DFT results

According to r²SCAN, Ga4Sc3 (Immm, #71) has a formation energy of -0.6 eV per atom. According to r2SCAN+rVV10, Rb2CdI2Cl2 (Ama2) has a formation energy of -1.6 eV per atom. According to r²SCAN, YMgCrS4 (Imma) has a formation energy of -1.6 eV per atom. According to r2SCAN+U, PuMnCd2O6 (R-3, #148) has a formation energy of -2.1 eV per atom.